Computed values

Task: estimate the HSE06 on r2SCAN geometries result for a Ga atom (bonded to 4 O; to 5 O without the defect; 2.35 Å from the defect) at an O vacancy holding two H (charge +2; as one H on metal and a hydroxyl; the missing O was bonded to 4 Ga; nearest metals Ga at 1.8 Å, Ga at 2.1 Å, Ga at 2.2 Å, Ga at 2.4 Å and Ga at 3.3 Å) in amorphous Ga2O3 (remark: such values missed their lab check; a learned potential made the glass).
Answer: ⁷¹Ga quadrupolar coupling constant C_Q -24.1 MHz

Task: estimate the LAK on r2SCAN geometries result for a Ga atom (bonded to 4 O; 3.49 Å from the defect) at interstitial H (charge -1; as H on metal; nearest metals Zn at 1.7 Å, In at 1.9 Å, Zn at 3.0 Å, Ga at 3.3 Å and Ga at 3.5 Å) in low-density a-InGaZnO4 (ρ = 5.53 g/cm³) (remark: such values missed their lab check; a learned potential made the glass; usually not the lowest form at this charge).
Answer: ⁷¹Ga quadrupolar coupling constant C_Q 24.1 MHz

Q: What does r2SCAN meta-GGA give for a Ga atom (bonded to 4 O at 1.82 to 1.87 Å) (the higher in coupling of 2 such) in amorphous InGaZnO_x (In/Ga/Zn molar ratio 1/2/1) (non-defective cell, melt-quench realization 4) (remark: such values missed their lab check; a learned potential made the glass)?
A: The ⁷¹Ga quadrupolar coupling constant C_Q is 11.8 MHz and the EFG tensor asymmetry is 0.64.

Q: What does HSE06 on r2SCAN geometries give for a Ga atom (bonded to 4 O at 1.83 to 1.90 Å) (the highest in coupling of 3 such) in Ga-Zn-O in the amorphous phase (Ga:Zn at. ratio 2:1) (non-defective cell, melt-quench realization 1) (remark: such values missed their lab check; a learned potential made the glass)?
A: The ⁷¹Ga quadrupolar coupling constant C_Q is 10.1 MHz.

Task: estimate the HSE06 on r2SCAN geometries result for a Ga atom (bonded to 6 O at 1.90 to 2.11 Å) in amorphous InGaZnO_x (In/Ga/Zn molar ratio 4/1/1) (non-defective cell, melt-quench realization 3) (remark: such values missed their lab check; a learned potential made the glass).
Answer: ⁷¹Ga quadrupolar coupling constant C_Q -8.0 MHz

Q: What does r2SCAN with semicore states give for a Ga atom (bonded to 4 O at 1.82 to 1.89 Å) in Ga-Zn-O in the amorphous phase (Ga:Zn at. ratio 5:1) (non-defective cell, melt-quench realization 1) (remark: such values missed their lab check; a learned potential made the glass)?
A: The ⁷¹Ga quadrupolar coupling constant C_Q is -17.8 MHz.

Q: What does LAK on r2SCAN geometries give for a Ga atom (neighbours O at 1.78, 1.84 and 1.85 Å; H at 1.67 Å; nearest metal Ga at 2.76 Å; 1.67 Å from the defect) at an O vacancy holding one H (charge +1; as H on metal; the missing O was bonded to 3 Ga; nearest metals Ga at 1.7 Å, Ga at 2.0 Å, Ga at 2.7 Å, Zn at 3.2 Å and Zn at 3.2 Å) in Ga-Zn-O in the amorphous phase (Ga:Zn at. ratio 1:1) (remark: such values missed their lab check; a learned potential made the glass)?
A: The ⁷¹Ga quadrupolar coupling constant C_Q is 19.9 MHz and the EFG tensor asymmetry is 0.88.

Q: What does r2SCAN with semicore states give for a Ga atom (bonded to 4 O at 1.82 to 1.84 Å) in amorphous InGaZnO_x (In/Ga/Zn molar ratio 1/1/2) (non-defective cell, melt-quench realization 5) (remark: such values missed their lab check; a learned potential made the glass)?
A: The ⁷¹Ga quadrupolar coupling constant C_Q is -8.2 MHz.

Task: estimate the LAK on r2SCAN geometries result for a Ga atom (bonded to 4 O; 2.04 Å from the defect) at an O vacancy (charge +2; the missing O was bonded to 1 In and 2 Ga; nearest metals Ga at 2.0 Å, Ga at 2.1 Å, In at 2.2 Å, Ga at 3.2 Å and In at 3.2 Å) in In-Ga-O in the amorphous phase (In:Ga at. ratio 3:1) (remark: such values missed their lab check; a learned potential made the glass).
Answer: ⁷¹Ga quadrupolar coupling constant C_Q 30.3 MHz

Q: What does r2SCAN meta-GGA give for a Ga atom (bonded to 4 O; 2.82 Å from the defect) at interstitial H (charge +1; as a hydroxyl; nearest metals Ga at 2.4 Å, Ga at 2.5 Å, In at 2.7 Å, Ga at 2.8 Å and Ga at 3.0 Å) in In-Ga-O in the amorphous phase (In:Ga at. ratio 1:5) (remark: such values missed their lab check; a learned potential made the glass)?
A: The ⁷¹Ga quadrupolar coupling constant C_Q is 19.7 MHz and the EFG tensor asymmetry is 0.56.

Task: estimate the LAK on r2SCAN geometries result for a Ga atom (bonded to 4 O; to 5 O without the defect; 2.52 Å from the defect) at interstitial H (charge -1; as a hydroxyl; nearest metals Zn at 2.5 Å, Ga at 2.5 Å, Zn at 2.5 Å, In at 2.6 Å and In at 2.8 Å) in amorphous InGaZnO_x (In/Ga/Zn molar ratio 3/1/1) (remark: such values missed their lab check; a learned potential made the glass; it may ionize in a larger cell; metals trap two of the electrons, and in HSE06 such forms are almost never as stable as charge +1; includes a lasting rearrangement of the glass).
Answer: ⁷¹Ga quadrupolar coupling constant C_Q 21.7 MHz

Task: estimate the LAK on r2SCAN geometries result for a Ga atom (bonded to 4 O at 1.85 to 2.00 Å) in amorphous In-Ga-Zn oxide (In:Ga:Zn = 2:1:1) (defect-free, quenched sample 6) (remark: such values missed their lab check; a learned potential made the glass).
Answer: ⁷¹Ga quadrupolar coupling constant C_Q 21.9 MHz